Calculated properties

Compound; Symmetry; Theory; Result
Ag1 Au1 S2; #14; r2SCAN meta-GGA; "principal EFG component Vzz at the Ag site -17.5 ×10²¹ V/m²; Ag-site field-gradient asymmetry parameter 0.28"
Ba3 Ge1 In1; #12; r2SCAN meta-GGA; "principal EFG component Vzz at the In site -12.8 ×10²¹ V/m²; In-site field-gradient asymmetry parameter 0.28; size of the In NMR quadrupolar coupling CQ 239 MHz; highest In NQR frequency 39.7 MHz; principal EFG component Vzz at the Ge site 6.43 ×10²¹ V/m²; Ge-site field-gradient asymmetry parameter 0.06"
Hf1 Ru1 Ti2; #71; r2SCAN meta-GGA; "principal EFG component Vzz at the Hf site -15.1 ×10²¹ V/m²; Hf-site field-gradient asymmetry parameter 0.50; size of the Hf NMR quadrupolar coupling CQ 1231 MHz; highest Hf NQR frequency 257 MHz; principal EFG component Vzz at the Ti site 2.67 ×10²¹ V/m²; Ti-site field-gradient asymmetry parameter 0.19"
B2 Mn5 V1 W2; #127; r2SCAN meta-GGA; "principal EFG component Vzz at the V site -3.06 ×10²¹ V/m²; V-site field-gradient asymmetry parameter 0.00; size of the V NMR quadrupolar coupling CQ 3.85 MHz; highest V NQR frequency 0.824 MHz; principal EFG component Vzz at the W site -12.3 ×10²¹ V/m²; W-site field-gradient asymmetry parameter 0.88"
Ba2 Ca1 F12 Ni3; #166; r2SCAN+U; "principal EFG component Vzz at the Ba site -1.66 ×10²¹ V/m²; Ba-site field-gradient asymmetry parameter 0.01; size of the Ba NMR quadrupolar coupling CQ 9.47 MHz; highest Ba NQR frequency 4.74 MHz; principal EFG component Vzz at the Ca site 4.27 ×10²¹ V/m²; Ca-site field-gradient asymmetry parameter 0.00"
Cr2FeB2; Immm; r2SCAN meta-GGA; "principal EFG component Vzz at the B site 0.26 ×10²¹ V/m²; B-site field-gradient asymmetry parameter 0.10; size of the B NMR quadrupolar coupling CQ 0.253 MHz; highest B NQR frequency 0.127 MHz"
La2FeGe2; C2/m; r2SCAN meta-GGA; "principal EFG component Vzz at the Fe site 1.96 ×10²¹ V/m²; Fe-site field-gradient asymmetry parameter 1"
Cr2 F12 Zn1; #2; r2SCAN+U+rVV10; "principal EFG component Vzz at the Zn site -1.76 ×10²¹ V/m²; Zn-site field-gradient asymmetry parameter 0.63; size of the Zn NMR quadrupolar coupling CQ 5.20 MHz; highest Zn NQR frequency 1.46 MHz; principal EFG component Vzz at the Cr site 10.4 ×10²¹ V/m²; Cr-site field-gradient asymmetry parameter 0.45"
SrAgZnSi2; I-4m2; r2SCAN meta-GGA; "principal EFG component Vzz at the Zn site -2.78 ×10²¹ V/m²; Zn-site field-gradient asymmetry parameter 0.00; size of the Zn NMR quadrupolar coupling CQ 8.21 MHz; highest Zn NQR frequency 2.46 MHz; principal EFG component Vzz at the Si site 0.96 ×10²¹ V/m²; Si-site field-gradient asymmetry parameter 0.69"
Fe1 Ge2 La1; #2; r2SCAN meta-GGA; "principal EFG component Vzz at the La site -1.81 ×10²¹ V/m²; La-site field-gradient asymmetry parameter 0.70; size of the La NMR quadrupolar coupling CQ 9.01 MHz; highest La NQR frequency 1.83 MHz; principal EFG component Vzz at the Fe site 3.76 ×10²¹ V/m²; Fe-site field-gradient asymmetry parameter 0.46"
CdC₄N₂H₄Cl₂; #12; r2SCAN+rVV10; "principal EFG component Vzz at the Cl site -6.51 ×10²¹ V/m²; Cl-site field-gradient asymmetry parameter 0.17; size of the Cl NMR quadrupolar coupling CQ 12.9 MHz; highest Cl NQR frequency 6.47 MHz"
Ca1 Ga1 Pd1 Y1; #38; r2SCAN meta-GGA; "principal EFG component Vzz at the Pd site 11.5 ×10²¹ V/m²; Pd-site field-gradient asymmetry parameter 0.63; size of the Pd NMR quadrupolar coupling CQ 184 MHz; highest Pd NQR frequency 51.7 MHz; principal EFG component Vzz at the Ga site 6.89 ×10²¹ V/m²; Ga-site field-gradient asymmetry parameter 0.69"
Ca3 Cu2 Mn2 Sb4; #164; r2SCAN meta-GGA; "principal EFG component Vzz at the Mn site -0.90 ×10²¹ V/m²; Mn-site field-gradient asymmetry parameter 0.00; size of the Mn NMR quadrupolar coupling CQ 7.15 MHz; highest Mn NQR frequency 2.15 MHz; principal EFG component Vzz at the Cu site 6.71 ×10²¹ V/m²; Cu-site field-gradient asymmetry parameter 0.00"
As1 P3 Pd4 Sr2; #115; r2SCAN meta-GGA; "principal EFG component Vzz at the Sr site 0.56 ×10²¹ V/m²; Sr-site field-gradient asymmetry parameter 0.14; size of the Sr NMR quadrupolar coupling CQ 4.11 MHz; highest Sr NQR frequency 0.685 MHz; principal EFG component Vzz at the As site -14.4 ×10²¹ V/m²; As-site field-gradient asymmetry parameter 0.00"
TlCl3; C2/m; r2SCAN+rVV10; "principal EFG component Vzz at the Tl site 2.18 ×10²¹ V/m²; Tl-site field-gradient asymmetry parameter 0.08"
F10 Ir1 Rb4; #87; r2SCAN meta-GGA; "principal EFG component Vzz at the Rb site -4.21 ×10²¹ V/m²; Rb-site field-gradient asymmetry parameter 0.96; size of the Rb NMR quadrupolar coupling CQ 13.6 MHz; highest Rb NQR frequency 7.76 MHz"
Ti6Bi2As; P-62m; r2SCAN meta-GGA; "principal EFG component Vzz at the Bi site 11.1 ×10²¹ V/m²; Bi-site field-gradient asymmetry parameter 0.00; size of the Bi NMR quadrupolar coupling CQ 114 MHz; highest Bi NQR frequency 18.9 MHz; principal EFG component Vzz at the As site -4.41 ×10²¹ V/m²; As-site field-gradient asymmetry parameter 0.00"
Ga1 P1 Sc4 Se2; #10; r2SCAN meta-GGA; "principal EFG component Vzz at the Ga site 6.78 ×10²¹ V/m²; Ga-site field-gradient asymmetry parameter 0.19; size of the Ga NMR quadrupolar coupling CQ 28.0 MHz; highest Ga NQR frequency 14.1 MHz; principal EFG component Vzz at the P site -0.48 ×10²¹ V/m²; P-site field-gradient asymmetry parameter 0.57"
La1 Mg3 Ni1; #11; r2SCAN meta-GGA; "principal EFG component Vzz at the La site 4.26 ×10²¹ V/m²; La-site field-gradient asymmetry parameter 0.64; size of the La NMR quadrupolar coupling CQ 21.2 MHz; highest La NQR frequency 4.35 MHz; principal EFG component Vzz at the Ni site 6.74 ×10²¹ V/m²; Ni-site field-gradient asymmetry parameter 0.37"
Co1 O3 Sr1; #166; r2SCAN+U; "principal EFG component Vzz at the Sr site -1.57 ×10²¹ V/m²; Sr-site field-gradient asymmetry parameter 0.00; size of the Sr NMR quadrupolar coupling CQ 11.6 MHz; highest Sr NQR frequency 1.93 MHz; principal EFG component Vzz at the Co site -17.0 ×10²¹ V/m²; Co-site field-gradient asymmetry parameter 0.00"
Mo6 Te6 Zn1; #5; r2SCAN+rVV10; "principal EFG component Vzz at the Zn site 2.30 ×10²¹ V/m²; Zn-site field-gradient asymmetry parameter 0.53; size of the Zn NMR quadrupolar coupling CQ 6.79 MHz; highest Zn NQR frequency 1.94 MHz"
Ni3Cu; Imm2; r2SCAN meta-GGA; "principal EFG component Vzz at the Cu site 0.58 ×10²¹ V/m²; Cu-site field-gradient asymmetry parameter 0.73; size of the Cu NMR quadrupolar coupling CQ 3.10 MHz; highest Cu NQR frequency 1.68 MHz"
Ba1 O6 Sb1 Ta1; #163; r2SCAN meta-GGA; "principal EFG component Vzz at the Ba site -6.09 ×10²¹ V/m²; Ba-site field-gradient asymmetry parameter 0.00; size of the Ba NMR quadrupolar coupling CQ 34.8 MHz; highest Ba NQR frequency 17.4 MHz; principal EFG component Vzz at the Ta site 6.71 ×10²¹ V/m²; Ta-site field-gradient asymmetry parameter 0.00"
Si1 Sr1; #63; r2SCAN meta-GGA; "principal EFG component Vzz at the Si site 2.98 ×10²¹ V/m²; Si-site field-gradient asymmetry parameter 0.90"
KH2SeI; Pmma; r2SCAN+rVV10; "principal EFG component Vzz at the K site 1.22 ×10²¹ V/m²; K-site field-gradient asymmetry parameter 0.25; size of the K NMR quadrupolar coupling CQ 1.79 MHz; highest K NQR frequency 0.902 MHz; principal EFG component Vzz at the H site 1.55 ×10²¹ V/m²; H-site field-gradient asymmetry parameter 0.15"
AcI2Br; Cmcm; r2SCAN+rVV10; "principal EFG component Vzz at the Ac site -12.2 ×10²¹ V/m²; Ac-site field-gradient asymmetry parameter 0.11; principal EFG component Vzz at the I site -8.34 ×10²¹ V/m²; I-site field-gradient asymmetry parameter 0.76; size of the I NMR quadrupolar coupling CQ 139 MHz; highest I NQR frequency 38.2 MHz"
celecoxib form III (C₁₇H₁₄F₃N₃O₂S); -; r2SCAN+rVV10; "principal EFG component Vzz at the S site 2.61 ×10²¹ V/m²; S-site field-gradient asymmetry parameter 0.29; size of the S NMR quadrupolar coupling CQ 4.38 MHz; highest S NQR frequency 2.22 MHz"
Pt1 Rh1 Ru4; #12; r2SCAN meta-GGA; "principal EFG component Vzz at the Rh site -1.10 ×10²¹ V/m²; Rh-site field-gradient asymmetry parameter 0.87"
Cu1 Ni5 Te8; #216; r2SCAN meta-GGA; principal EFG component Vzz at the Cu site 0.00 ×10²¹ V/m²
K1 O2 Tl1; #166; r2SCAN meta-GGA; "principal EFG component Vzz at the K site -3.53 ×10²¹ V/m²; K-site field-gradient asymmetry parameter 0.00; size of the K NMR quadrupolar coupling CQ 5.15 MHz; highest K NQR frequency 2.57 MHz; principal EFG component Vzz at the Tl site 11.1 ×10²¹ V/m²; Tl-site field-gradient asymmetry parameter 0.00"
Nb5AlP2; I4/mcm; r2SCAN meta-GGA; "principal EFG component Vzz at the Al site 0.38 ×10²¹ V/m²; Al-site field-gradient asymmetry parameter 0.00; size of the Al NMR quadrupolar coupling CQ 1.36 MHz; highest Al NQR frequency 0.408 MHz; principal EFG component Vzz at the P site 2.77 ×10²¹ V/m²; P-site field-gradient asymmetry parameter 0.08"
Mg2Sn2As3P; C2; r2SCAN+rVV10; "principal EFG component Vzz at the P site -8.33 ×10²¹ V/m²; P-site field-gradient asymmetry parameter 0.78"